First-principles data

HSEsol gives vanadium (V, which isn't a vacancy) on Si's site next to a vacancy of C in 4H-SiC [P63mc] (in its lowest form at each charge) (remark: the spin is unsure; not checked against measurements) a lowest principal value of the elastic dipole (positive if it expands the crystal) (charge 0) of -10.6 eV, a middle principal value of the elastic dipole (positive if it expands the crystal) (charge 0) of -3.3 eV and a highest principal value of the elastic dipole (positive if it expands the crystal) (charge 0) of 7.9 eV.

DFT (r2SCAN) predicts that the $\mathrm{F_{O}}$-$\mathrm{La_{Al}}$ associate in α-Al$_2$O$_3$ [R$\bar{3}$c, rhombohedral] (charge-state-specific ground-state geometry) (remark: not checked against measurements) has a lowest principal value of the elastic dipole (positive if it expands the crystal) (charge +1, Fermi level at the valence band top) of 25.8 eV, a middle principal value of the elastic dipole (positive if it expands the crystal) (charge +1, Fermi level at the valence band top) of 33.2 eV and a highest principal value of the elastic dipole (positive if it expands the crystal) (charge +1, Fermi level at the valence band top) of 35.1 eV.

hybrid DFT (HSE06) predicts that the $\mathrm{N_{O}}$-$\mathrm{Zn_{Ga}}$ associate in monoclinic Ga$_2$O$_3$ (charge-state-specific ground-state geometry) (remark: the pair may not be bound; not checked against measurements) has a lowest principal value of the elastic dipole (positive if it expands the crystal) (charge -2, Fermi level at the valence band top) of 8.9 eV, a middle principal value of the elastic dipole (positive if it expands the crystal) (charge -2, Fermi level at the valence band top) of 10.6 eV and a highest principal value of the elastic dipole (positive if it expands the crystal) (charge -2, Fermi level at the valence band top) of 11.0 eV.

DD-r²SCAN predicts that the $\mathrm{Ca_{La}}$-$\mathrm{V_{O}}$ associate in rhombohedral perovskite LaAlO$_3$ (charge-state-specific ground-state geometry) (remark: rough, as the host's stress is far from linear; not checked against measurements) has a lowest principal value of the elastic dipole (positive if it expands the crystal) (charge +1, Fermi level at the valence band top) of -6.4 eV, a middle principal value of the elastic dipole (positive if it expands the crystal) (charge +1, Fermi level at the valence band top) of -2.5 eV and a highest principal value of the elastic dipole (positive if it expands the crystal) (charge +1, Fermi level at the valence band top) of -2.1 eV.